First-principles data

gold indium antimonide Au12In3Sb (Fmm2, #42) by HSE03 (remark: doubtful: it includes the strain energy of another functional's geometry) => alloy formation enthalpy from the Pmmn parent compounds Au3In and Au3Sb -6.933 meV/atom